DFT results

According to PBEsol, As_Se (3-fold site) in monoclinic BaSiSe₃ in C2/m, #12 (As doping level: 8.33%) has a cell spin magnetic moment of 1 Bohr magnetons and a largest atomic spin magnetic moment of 0.292 Bohr magnetons.
According to AM05, Liᵢ[0] in trigonal CsRbTeF₆ in P3, #143 (supercell size: 27 atoms) has a cell spin magnetic moment of 1 Bohr magnetons and a largest atomic spin magnetic moment of 0.380 Bohr magnetons.
According to LDA, Ag_Pt in orthorhombic intermetallic Ti₂Pt₂InBi in Fdd2, #43 (1-in-8 replacement) (remark: doubtful: the moment doesn't fit the electron count, so bands are partly filled on this k-mesh) has a cell spin magnetic moment of 0.580 Bohr magnetons and a largest atomic spin magnetic moment of 0.223 Bohr magnetons.
At the PBEsol level, As substituting for S (next to 1 Th) in Cs2BaThS4 in P2/m (12.5% As) shows a cell spin magnetic moment of 1 Bohr magnetons and a largest atomic spin magnetic moment of 0.546 Bohr magnetons.
According to r2SCAN, V_As[0] (site 2 of 2) in orthorhombic rubidium arsenide Rb₂As₃ in Fmmm, #69 (supercell size: 30 atoms) has a cell spin magnetic moment of 1 Bohr magnetons and a largest atomic spin magnetic moment of 0.156 Bohr magnetons.
At the r2SCAN+rVV10 level, Sb substituting for S (site 1 of 4) in Ga5Al3Se4S4 in P3m1 (1 in 12) (remark: doubtful) shows a cell spin magnetic moment of 0.125 Bohr magnetons and a largest atomic spin magnetic moment of 0.029 Bohr magnetons.
At the HSE06 level, a neutral P-on-In antisite (site 1 of 3) in In7GaP8 in Fmm2 (32-atom cell) (remark: doubtful) shows a cell spin magnetic moment of 0.250 Bohr magnetons and a largest atomic spin magnetic moment of 0.043 Bohr magnetons.
At the OFR2 level, Pb_K in triclinic potassium gold manganese bromide K₂AuMnBr₆ in P1̄, #2 (1-in-6 replacement) shows a cell spin magnetic moment of 13 Bohr magnetons and a largest atomic spin magnetic moment of 4.095 Bohr magnetons.
At the HLE17 level, Pb_Ga in tetragonal scandium silver gallium sulfide ScAg₂GaS₄ in I4̄, #82 (1-in-5 replacement) shows a cell spin magnetic moment of 0.995 Bohr magnetons and a largest atomic spin magnetic moment of 0.127 Bohr magnetons.
According to MS-PBEl, V_Cl[0] in cubic K₂SCl₆ in Fm3̄m, #225 (supercell size: 36 atoms) has a cell spin magnetic moment of 0.998 Bohr magnetons and a largest atomic spin magnetic moment of 0.344 Bohr magnetons.
According to PBEsol+U, V_O[0] in fluorite PuO₂ (supercell size: 24 atoms) has a cell spin magnetic moment of 34 Bohr magnetons and a largest atomic spin magnetic moment of 4.125 Bohr magnetons.
At the r2SCAN level, a neutral Ge vacancy in HfGe2SiO8 in C2/m (24-atom cell) shows a cell spin magnetic moment of 4 Bohr magnetons and a largest atomic spin magnetic moment of 0.745 Bohr magnetons.
According to AK13, triclinic ReSi₅N₈ in P1, #1 (dopants far apart) has a cell spin magnetic moment of 2 Bohr magnetons and a largest atomic spin magnetic moment of 0.889 Bohr magnetons.
At the HSEsol level, Co substituting for Cr (site 2 of 3) in rhombohedral Cr2Se3 in R-3 (25% Co) shows a cell spin magnetic moment of 9.074 Bohr magnetons and a largest atomic spin magnetic moment of 3.247 Bohr magnetons.
According to r2SCAN, I_Te (site 1 of 2) in monoclinic MgCu₂SiSTe₃ in Cm, #8 (1-in-12 replacement) has a cell spin magnetic moment of 1 Bohr magnetons and a largest atomic spin magnetic moment of 0.250 Bohr magnetons.
At the PBEsol level, Fe substituting for Ge in SnGeO4 in Cmmm (1 in 8) shows a cell spin magnetic moment of 2 Bohr magnetons and a largest atomic spin magnetic moment of 1.597 Bohr magnetons.